Computed values

B2GP-PLYP-D3(BJ)//ωB97X-D3(BJ) run on H⁻ production by DEA to gas-phase PH(SiH3) with P(SiH3) as the neutral fragment (remark: not checked against measurements) finished: thermochemical threshold energy at 0 K = 2.66 eV
r2SCAN-D4//ωB97X-D3(BJ) run on gas-phase dissociative electron attachment e⁻ + ScCl2(OMe) → ScCl2 + OCH3⁻ (remark: not checked against measurements) finished: thermochemical threshold energy at 0 K = 3.60 eV
r2SCAN-D4//ωB97X-D3(BJ) run on gas-phase dissociative ionization e⁻ + TeCl(NMe2) → TeCl⁺ + NMe2 + 2 e⁻ (remark: not checked against measurements) finished: thermochemical threshold energy at 0 K = 10.57 eV
B2GP-PLYP-D3(BJ)//ωB97X-D3(BJ) run on the gas-phase dissociative electron attachment e⁻ + α-terpinene → C7H9 (SMILES CC1=CC=[C]CC1) + iPr⁻, parent molecule: 1-isopropyl-4-methyl-1,3-cyclohexadiene (remark: not checked against measurements) finished: thermochemical threshold energy at 0 K = 4.60 eV
B2GP-PLYP-D3(BJ)//ωB97X-D3(BJ) run on polar dissociation of an isolated SnHBr molecule to SnH⁺ and Br⁻ by electron impact (remark: not checked against measurements) finished: thermochemical threshold energy at 0 K = 7.36 eV
B2GP-PLYP-D3(BJ)//ωB97X-D3(BJ) run on the gas-phase dissociative ionization e⁻ + Co(CO)2(NO)(CNMe) → Co(CO)(NO)(CNMe) + CO⁺ + 2 e⁻, CNMe: methyl isocyanide (remark: not checked against measurements) finished: thermochemical threshold energy at 0 K = 15.57 eV
PBE0-D3(BJ)//ωB97X-D3(BJ) run on gas-phase dissociative ionization e⁻ + HfCp(OH) → Hf(OH)⁺ + Cp + 2 e⁻ (remark: not checked against measurements) finished: thermochemical threshold energy at 0 K = 10.75 eV
PBE0-D3(BJ)//ωB97X-D3(BJ) run on the gas-phase dissociative ionization e⁻ + Rh(C4H6) → Rh⁺ + 1,3-C4H6 + 2 e⁻, ligand: butadiene (remark: not checked against measurements; an atom's spin-orbit lowering may be too small) finished: thermochemical threshold energy at 0 K = 9.56 eV
CCSD(T)//ωB97X-D3(BJ) run on the gas-phase dissociative ionization e⁻ + Ru(CO)2 → Ru(CO)⁺ + CO + 2 e⁻ (remark: not checked against measurements; a large triples correction) finished: thermochemical threshold energy at 0 K = 9.43 eV
CCSD(T)//ωB97X-D3(BJ) run on gas-phase DI channel e⁻ + GeBr4 → 2e⁻ + GeBr3⁺ + Br (remark: not checked against measurements) finished: thermochemical threshold energy at 0 K = 11.15 eV
B2GP-PLYP-D3(BJ)//ωB97X-D3(BJ) run on the gas-phase ion-pair formation e⁻ + Ti(NMe2)(OH) → Ti(NMe2)⁺ + OH⁻ + e⁻ (remark: not checked against measurements; an electronic state is unsure) finished: thermochemical threshold energy at 0 K = 9.46 eV
ωB97M-V//ωB97X-D3(BJ) run on gas-phase ion-pair formation e⁻ + NMe2 → NMe⁺ (rearranged) + CH3⁻ + e⁻, parent molecule: dimethylaminyl radical (remark: not checked against measurements) finished: thermochemical threshold energy at 0 K = 10.59 eV
ωB97M-V//ωB97X-D3(BJ) run on NO⁻ + Mo(CO)2 fragmentation channel in DEA to gaseous Mo(CO)2(NO) (remark: not checked against measurements; unsure, as CCSD(T) disagrees; a ground state's spin is unsure) finished: thermochemical threshold energy at 0 K = 2.34 eV
ωB97M-V//ωB97X-D3(BJ) run on gas-phase dissociative electron attachment e⁻ + V(iPr)Cl3 → VCl3 + iPr⁻ (remark: not checked against measurements) finished: thermochemical threshold energy at 0 K = 1.83 eV
B2GP-PLYP-D3(BJ)//ωB97X-D3(BJ) run on the gas-phase ion-pair formation e⁻ + BCl2(SMe) → BCl2⁺ + SMe⁻ + e⁻ (remark: not checked against measurements) finished: thermochemical threshold energy at 0 K = 9.96 eV
B2GP-PLYP-D3(BJ)//ωB97X-D3(BJ) run on gas-phase dissociative ionization e⁻ + InMeF(dmp) → InF(dmp) + CH3⁺ + 2 e⁻, dmp: 3-dimethylaminopropyl (remark: not checked against measurements) finished: thermochemical threshold energy at 0 K = 12.48 eV